Simulation summary

zinc-blende GaP
functional: PBE+D3(BJ)
harmonic mean of the directional hole effective masses: 0.211 m0
experiment: hole mass = 0.5 m_e (mean value)

ScPb2BiO6 [Fm-3m]
functional: PBE
remark: doubtful
harmonic mean of the directional hole effective masses: 1.631 m0

LuO₇ScSi₂ [No. 5]
functional: vdW-DF-cx
harmonic mean of the directional hole effective masses: 2.696 m0

HfO₆Sr₂Ti [No. 123], biaxial ε∥ = +4.5%, (110) plane
functional: GLLB-SC
remark: doubtful
harmonic mean of the directional hole effective masses: 1.734 m0